Simulation summary

Calculations on wurtzite ZnO containing 25 at.% cadmium relative to total cations ((0001) film, ε_xx = ε_yy = -2%, single SQS cell (Zn36Cd12O48), single ferroelectric domain) with r2SCAN+rVV10 (remark: this method missed its lab check) yield a piezoelectric charge constant d33,f of a clamped film, perpendicular to the film plane of 5.31 pm/V.
Calculations on Ta_2 on bare Si(100)-p(2×2) featuring buckled surface dimers, no passivation (lowest-lying isomer found, unreacted with the support) with rev-vdW-DF2 (remark: the same calculation in r2SCAN+rVV10 missed its lab check; may include a change of the surface itself; rests on an intact structure that is metastable against reacting with the surface) yield an energy gain per atom on clustering of isolated adatoms (positive if clustering is favorable) of -0.20 eV, a binding energy of one atom to the rest of the adsorbed cluster, relative to an isolated adatom (positive if bound) of -0.40 eV, an energy per atom relative to the bulk metal of 1.81 eV and a binding energy per atom relative to free atoms (positive = bound) of 6.45 eV.
Calculations on a substitutional Be impurity at the Ga site in gallium nitride (defect charge -1, conc. 1E20 cm-3, temp. 300 K, relaxation-time approx., w/o free-carrier scattering) with r2SCAN + T-matrix and Boltzmann transport (remark: this method missed its lab check on dopants that give free carriers; the defect's scattering is probably a little low) yield a cut-off frequency below which phonon modes account for 50% of the lattice heat conduction of 2.5 THz and a MFP below which phonons contribute 50% of the lattice thermal conductivity of 700 nm.
With PBE0-D3(BJ)//ωB97X-D3(BJ), we obtain for gaseous Zr(NH2)3⁻ (singlet, anion of: triamidozirconium) a S–T gap E_triplet − E_singlet (without ZPVE) of 0.43 eV.
With scalar-relativistic CCSD(T), we obtain for the Rb–Os pair (neutral atoms, isolated) (lowest-energy state found, zero impact parameter, as a function of c.m. collision energy) (remark: not checked against measurements; lacks spin-orbit coupling, which matters here) a minimum interatomic separation R_min in a collision at 10 eV of 1.695 Å, a minimum interatomic separation R_min in a collision at 30 eV of 1.458 Å and a minimum interatomic separation R_min in a collision at 100 eV of 1.183 Å.
Calculations on a substrate-free film of 3 cation layers cut parallel to (0001) from a wurtzite-type AlN crystal (P63mc) (2×2 lateral supercell (A = 33 Å²), F⁻ anions added on the positive polar face and H⁺ cations on the negative one, 3 per face) with r2SCAN+rVV10 (remark: the same calculation in HSE06 missed its lab check; sensitive to the arrangement of H; the k-mesh can miss a band edge) yield an ionization energy from the bulk VBM at the positive polar surface of 9.24 eV and an IP (bulk VBM, P⁻ surface) of 4.59 eV.
With r2SCAN-D4/SMD//B3LYP-D4, we obtain for aqueous-phase silicon–nitrogen bond hydrolysis assisted by H3PO4 in silicon nitride modeled as the Si(NH2)3-N(SiH3)2 cluster (microsolvated by 3 extra waters, 1 mol/L etchant, associative route) (remark: this method missed its lab check) a Gibbs energy of the fourth transition state relative to the separated reactants (Si-O forms and H transfer, 25 °C) of -17.2 kJ/mol, a G(INT4, adduct) − G(separated reactants) at 25 °C of -87.6 kJ/mol, a TS5 Gibbs free energy w.r.t. reactants at infinite separation (H transfer, 25 °C) of -54.9 kJ/mol, a free energy of intermediate 5 (adduct) at 25 °C with respect to the separated reactants of -54.7 kJ/mol, a Gibbs free energy of TS6 (Si-N bond cleavage) relative to the separated reactants at 25 °C of -27.2 kJ/mol and a Gibbs free energy of the product complex relative to the separated reactants at 25 °C of -100.8 kJ/mol.
With rev-vdW-DF2, we obtain for 1,3-cyclohexadiene adsorbed on Ru(10-15) (1.69 nm² cell, chd: 1,3-cyclohexadiene) (remark: not checked against measurements; at best metastable in rev-vdW-DF2; a forced packing, past saturation) a ΔE_ads per adsorbate (mean, 4.1 nm^-2, negative = exothermic) of -1.31 eV.
Calculations on the surface reaction AlH2(CH3)_ads → AlH(CH3)_ads + H_ads on CoAl(110), Al/Co termination with r2SCAN+rVV10//rev-vdW-DF2 (remark: this method puts whole depositions too far uphill; the slab's lower magnetic state isn't used) yield an energy of reaction with all species adsorbed separately of -0.16 eV.
Calculations on NiPdGe (space group P4/nmm) (r2SCAN structure) with PBEsol yield an a-axis ρ₀λ figure of merit in the constant-mean-free-path approximation of 25.6 ×10⁻¹⁶ Ω m², a c-axis ρ₀λ figure of merit in the constant-mean-free-path approximation of 31.0 ×10⁻¹⁶ Ω m² and a ρλ (constant λ, from direction-averaged σ) of 27.2 ×10⁻¹⁶ Ω m².
With ωB97M-V//ωB97X-D3(BJ), we obtain for gas-phase silyl group transfer between WBr5 and SiH4 producing W(SiH3)Br4 and HBr (remark: not checked against measurements; a structure keeps a stray imaginary mode; strong spin-orbit coupling is left out) an activation enthalpy at 298 K relative to the separated reactants on the doublet surface of 93.2 kJ/mol.
Calculations on thermal Ir ALD on Ir(111) (Ir(Me-amd)(CO)2 + Zn(C2H5)2) (doses: 10 Pa for 2 s then 100 Pa for 10 s, with 5 s purges, Me-amd: N,N'-dimethylacetamidinate) with a mean-field microkinetic model on optB88-vdW//rev-vdW-DF2 (worse than guessing on published processes) (remark: this model missed its lab check; the model has no sink for the precursor's carbon, so any that stays limits growth; unlimited, CVD-like growth from an endless supply of gas, with solid C favoured) yield a net growth per cycle (GPC) of Ir at 300 °C of 35 atoms/nm² and a net growth per cycle (GPC) of Ir at 400 °C of 400 atoms/nm².
Calculations on atomic Cl adsorbed on Si-terminated CoSi2(111) precovered with 5.4 SiCl per nm² (1.12 nm² cell) with r2SCAN+rVV10//rev-vdW-DF2 (remark: the same calculation in rev-vdW-DF2 missed its lab check on clean surfaces) yield a surface binding energy of the adsorbate, E_b (negative if bound) of -3.20 eV and a ΔE_ads relative to the clean surface (positive = weaker adsorption) of 0.17 eV.
Calculations on a substitutional B impurity at the O site in cubic scandium oxide (space group No. 206) with r2SCAN (remark: this charge state isn't settled) yield a Q_Bader(B), q = +5 of 2.42 e, a Q_Bader(B), q = +3 of 1.03 e, a Q_Bader(B), q = +2 of 0.99 e, a Q_Bader(B), q = 0 of -0.59 e, a Q_Bader(B), q = -1 of -1.03 e and a Q_Bader(B), q = -3 of -1.97 e.
With HSE06, we obtain for a substitutional Ag impurity at the Ga site in β-gallium oxide (space group No. 12) (Ga sublattice position coordinated by 6 O atoms, mean separation 2.00 Å, total spin magnetization 1 μB (charge state -1), 0 μB (charge state -2)) an offset ΔQ of the potential energy curve minima for charge states -1 and -2 of 3.89 amu^½ Å and a maximum displacement of any atom between the q = -1 and q = -2 geometries of 0.31 Å.
With ωB97M-V//ωB97X-D3(BJ), we obtain for the gas-phase dissociation acac⁺ (rearranged) → CH3CCHC(O)CH3 + O⁺ (parent molecule: the neutral radical of the acetylacetonato ligand) (remark: not checked against measurements; unsure, as CCSD(T) disagrees) an energy change on dissociation at 0 K of 11.02 eV.
Calculations on Ti(C2H5)(CH3)Cl2_ad → Ti(C2H4)(CH3)Cl2_ad + H_ad on Al-terminated γ-TiAl (110) with harmonic transition-state theory on RPBE//rev-vdW-DF2 (remark: further bonds break past the saddle) yield a log10 of the forward rate constant in s⁻¹ at 200 °C of 3.7, a log10 of the forward rate constant in s⁻¹ at 300 °C of 5.3, a log10 of the forward rate constant in s⁻¹ at 400 °C of 6.5 and a log10 of the backward rate constant in site⁻¹ s⁻¹ at 300 °C and unit coverages of 7.0.
With r2SCAN on r2SCAN+rVV10 geometries, we obtain for one HCl molecule in amorphous silicon oxycarbide with 9% C and no H (modelled as Si42C10O64) (at one cell's bottleneck, in a ring of 10 Si, 1 C and 9 O atoms, centred 2.32 Å from the nearest atom of the undisturbed glass, closest contact H to O 1.65 Å) (remark: not checked against measurements; the glass is a bond-switching model; for the intact gas, which may also react with the glass; the top is approximate, as no saddle converged) an activation energy of permeability (peak of the lowest-barrier path across the glass, gas-phase reference) of 0.91 eV and an energy barrier for diffusion along the easiest path through the glass (highest point minus lowest-energy site) of 1.16 eV.
With HSE06 ΔSCF on r2SCAN+rVV10 geometries, we obtain for an N atom (in C6H17N2OZr; bonded to 2 C and Zr) of the adsorbed product of the step O-Zr(NEtMe)3* + H2O → O-Zr(NEtMe)2(OH)* + HNEtMe (earlier: Zr(NEtMe)4 binds at O-H and loses NEtMe as HNEtMe) on (-111)-oriented monoclinic ZrO2 after surface hydroxylation (4.5 × 10¹⁴ OH/cm² in bridging sites) (adsorbed at a surface density of 0.75 × 10¹⁴ per cm²) (remark: not checked against measurements; the product may have lower forms) a N 1s binding energy shift relative to N bonded to 2 C and Zr in gas-phase TEMAZ of -0.30 eV.
With transition-state theory on r2SCAN+rVV10, we obtain for one Ne atom in amorphous Si4O5N2 (at one cell's bottleneck, in a ring of 6 Si, 1 N and 5 O atoms, centred 2.07 Å from the nearest atom of the undisturbed glass, closest contact Ne to O 2.35 Å) (remark: not checked against measurements; a learned potential made the glass; uncertain by an order of magnitude or more; a real film may be far more permeable) a log10 of that cell's dilute-gas permeability in mol/(m s Pa) at 25 °C of -24.9, a log10 of that cell's dilute-gas permeability in mol/(m s Pa) at 200 °C of -20.7, a log10 of that cell's dilute-gas permeability in mol/(m s Pa) at 400 °C of -18.5 and a log10 of that cell's dilute-gas permeability in mol/(m s Pa) at 900 °C of -16.3.
Calculations on the elementary step Mo(NH)F5* → MoF5* + NH* on the Mo/N termination of β-Mo2N(001) with harmonic transition-state theory on optB88-vdW//rev-vdW-DF2 (remark: the same calculation in rev-vdW-DF2 missed its lab check on barriers) yield a log10 of the forward rate constant in s⁻¹ at 200 °C of 9.2, a log10 of the forward rate constant in s⁻¹ at 300 °C of 9.7, a log10 of the forward rate constant in s⁻¹ at 400 °C of 10.0 and a log10 of the backward rate constant in site⁻¹ s⁻¹ at 300 °C and unit coverages of -6.0.
Calculations on dissociation of adsorbed AlI3 into AlI2* and I* on Al-terminated θ-CuAl2(001) with harmonic transition-state theory on r2SCAN+rVV10//rev-vdW-DF2 (remark: the same calculation in rev-vdW-DF2 missed its lab check on barriers; an earlier saddle may be higher; no saddle was found on the path) yield a log10 of the forward rate constant in s⁻¹ at 200 °C of 11.6, a log10 of the forward rate constant in s⁻¹ at 300 °C of 12.1, a log10 of the forward rate constant in s⁻¹ at 400 °C of 12.4, a log10 of the backward rate constant in site⁻¹ s⁻¹ at 300 °C and unit coverages of 9.6 and a log10 of the reactive uptake coefficient per gas-surface collision at T = 300 °C of 0.0.
With RPBE, we obtain for a near-interface Ga dangling bond with three N back-bonds at SiO2 on both polar faces of GaN (0.7 Å into the GaN from interface 1, the Ga face, (0001), of GaN against SiO2, total charge 0, reaction: Ga• + H2O → Ga-OH + H) (remark: one path at one site in one model; the released atom ends up bonded, not free; the end is hardly a minimum; the end differs between HSE06 and r2SCAN; not checked against measurements) a ΔE_rxn of 1.58 eV.
With r2SCAN+rVV10, we obtain for HfCl4 adsorbed on a full inhibitor layer of trimethoxy(phenyl)silane (bound by SiPh(OMe)3 + H* → SiC8H11O2* + CH4O; 2.1 per nm²) on amorphous SiO2 surface with an OH density of 4.1 nm⁻² (surface cell area 1.45 nm²) (remark: one patch of a glass that a learned potential made; the slab has a lower form) a shortest distance from the molecule's Cl to the surface's H of 2.58 Å, a d(Hf_mol···O_inh), shortest of 2.29 Å, a shortest distance from the molecule's Hf to the surface's O of 2.25 Å, a precursor Hf height above the top non-hydrogen atom of the undisturbed layer of -2.7 Å and a q_Bader of the adsorbed molecule of -0.08 e.
Calculations on one He atom in amorphous Si40C44H60 (SiC:H, [H] = 42 at.%) (deepest energy well in a single cell, centered 2.12 Å from the closest atom of the undisturbed matrix, with a closest contact of 2.13 Å between He and H) with rev-vdW-DF2 on r2SCAN+rVV10 geometries (remark: not checked against measurements; the glass is a bond-switching model) yield a solution energy (relative to the free gas, negative if bound) of 0.03 eV.
Calculations on the (101) surface plane of molybdenum disilicide (space group No. 139) (C11b-type, slab thickness 17.8 Å, 1×1 surface cell, atoms relaxed, interplanar spacing at the cut 0.98 Å, Si termination on both faces, outermost Si site) with r2SCAN yield an outward relaxation relative to the bulk-terminated position of -0.17 Å, a lateral atomic relaxation from the bulk-truncated position of 0.10 Å, a net Bader charge of -0.13 e and a nearest-neighbour Si-Si distance of 2.503 Å.
Calculations on the gas-phase dissociative ionization e⁻ + Zr(SiMe3)Cl3 → Zr(SiMe3)Cl2 + Cl⁺ + 2 e⁻ with r2SCAN-D4//ωB97X-D3(BJ) (remark: not checked against measurements) yield a thermochemical onset at 0 K of 18.33 eV.
Calculations on an O atom (bonded to 2 Ga and 2 Zn; 3.11 Å from the defect) at interstitial H (charge -1; as a hydroxyl; nearest metals Ga at 2.3 Å, Zn at 2.3 Å, Zn at 2.4 Å, Zn at 2.6 Å and Zn at 2.7 Å) in amorphous Ga-Zn oxide (Ga:Zn = 1:2) with r2SCAN (remark: not checked against measurements; a learned potential made the glass; metals trap two of the electrons, and in HSE06 such forms are almost never as stable as charge +1; includes a lasting rearrangement of the glass; without the cell's charged background, about 0.2 eV higher per unit of positive charge; with the core hole its sign may differ) yield a ΔE_B(O 1s, initial state) with respect to the pristine-film O average of 0.20 eV and a change in the atom's initial-state O 1s binding energy on introducing the defect of -0.70 eV.
With r2SCAN ΔSCF, we obtain for Cu on Zn's site next to a vacancy of O in wurtzite ZnO (space group P63mc) (charge +1, atom: O with 4 Zn at 1.90 to 2.01 Å, 3.2 Å from the defect) (remark: such values missed their lab check) a ΔBE(O 1s) vs. defect-free bulk of 0.62 eV, an O 1s BE shift due to initial-state effects, relative to the perfect lattice of 0.67 eV and a ΔE_B(O 1s) due to final-state effects (vs. the pristine host) of -0.05 eV.
Calculations on the gas-phase dissociative electron attachment e⁻ + WO2(NMe2)2 → WO2(NMe2) + NMe2⁻ with ωB97M-V//ωB97X-D3(BJ) (remark: not checked against measurements) yield a thermochemical onset at 0 K of 3.32 eV.
With HSE06 ΔSCF on r2SCAN geometries, we obtain for a Ga atom (neighbours O at 1.83, 1.91 and 1.95 Å; H at 1.54 Å; nearest metal Ga at 2.68 Å; 1.54 Å from the defect) at interstitial H (charge -1; as H on metal; nearest metals Ga at 1.5 Å, Ga at 2.5 Å, Ga at 2.6 Å, Zn at 3.2 Å and Ga at 3.4 Å) in low-density amorphous structure of InGaZnO4 at 5.53 grams per cubic centimetre (remark: not checked against measurements; a learned potential made the glass; usually not the lowest form at this charge; includes a lasting rearrangement of the glass; without the cell's charged background, about 0.2 eV higher per unit of positive charge) a Ga 2p chemical shift in binding energy, referenced to the average of all Ga sites in the defect-free film of 0.16 eV.
Calculations on the reaction La* + 3 F* + 2 H2(g) → La vacancy + LaH2F(g) + 2 HF(g) at a top La atom (originally bonded to 9 F) on (0001)-oriented LaF3 surface (1.33 nm² supercell) with RPBE//r2SCAN+rVV10 (remark: r2SCAN+rVV10 missed its lab check on which materials etch) yield an overall reaction energy per atom removed of 7.90 eV.